CSiSn (No. 44) by HSE06 -> density of states within about 0.2 eV of the Fermi level 0.166 states/eV per atom
Ba2LuO6Zr (No. 12) by MS-B86bl -> density of states within about 0.2 eV of the Fermi level 1.021 states/eV per atom
CN2Nb4Ta2 (No. 5) by HSE06 -> density of states within about 0.2 eV of the Fermi level 0.256 states/eV per atom
CaGeIn (No. 12), fixed SrInGe cell by r2SCAN+D3(BJ) -> density of states within about 0.2 eV of the Fermi level 0.248 states/eV per atom
Sc4AlGaN2 (P-6m2), on the lattice of Sc4InGaN2 by HSE06 -> density of states within about 0.2 eV of the Fermi level 0.427 states/eV per atom
GePd3Si2 (No. 123) by LDA (VWN) -> density of states within about 0.2 eV of the Fermi level 0.397 states/eV per atom
Mo5Sc (No. 123) by r2SCAN -> density of states within about 0.2 eV of the Fermi level 0.739 states/eV per atom, Drude plasma energy (mean over directions) 5.410 eV, Drude plasma energy (in the basal plane) 6.129 eV, Drude plasma energy (along c) 3.563 eV, resistivity times mean free path, ρλ (mean over directions) 9.105 10⁻¹⁶ Ω m², resistivity times mean free path, ρλ (in the basal plane) 7.152 10⁻¹⁶ Ω m²
MgLaYAl (F-43m) by r2SCAN -> density of states within about 0.2 eV of the Fermi level 0.599 states/eV per atom, mean Fermi velocity 3.223 10⁵ m/s
CoFe2Ge (No. 123), under biaxial strain of +1% in the (100) plane by BEEF-vdW -> density of states within about 0.2 eV of the Fermi level 0.865 states/eV per atom, mean Fermi velocity 2.079 10⁵ m/s, spin polarisation near the Fermi level -63.89 %, largest spin moment on one atom 2.418 μB, energy relative to the unstrained cell 0.571 meV/atom, mean in-plane stress, positive in tension 0.760 GPa
EuIO4Sb2 (No. 123) by PBEsol -> density of states within about 0.2 eV of the Fermi level 0.781 states/eV per atom, spin polarisation near the Fermi level 90.40 %, largest spin moment on one atom 6.125 μB
NiAg2Cu3 (P2/m) by PBEsol -> density of states within about 0.2 eV of the Fermi level 0.427 states/eV per atom, shear modulus (Hill average) 46.80 GPa, Young's modulus (Hill average) 127.5 GPa, Poisson's ratio (Hill average) 0.362, longitudinal speed of sound in a polycrystal 4.673 km/s, transverse speed of sound in a polycrystal 2.171 km/s
AuGeTe4 (C2/m) by LDA -> density of states within about 0.2 eV of the Fermi level 0.536 states/eV per atom
Cu3PS4 (P-43m) by r2SCAN -> density of states within about 0.2 eV of the Fermi level 0.093 states/eV per atom
TaMoSi (Ima2) by LDA (VWN) -> density of states within about 0.2 eV of the Fermi level 0.800 states/eV per atom
AgBPd2 (No. 160) by r2SCAN+SOC -> density of states within about 0.2 eV of the Fermi level 0.227 states/eV per atom, mean Fermi velocity 7.980 10⁵ m/s
Ni2Si2Y (No. 139), under biaxial strain of -2% in the (110) plane by OFR2 -> density of states within about 0.2 eV of the Fermi level 0.575 states/eV per atom, energy relative to the unstrained cell 9.136 meV/atom, mean in-plane stress, positive in tension -4.789 GPa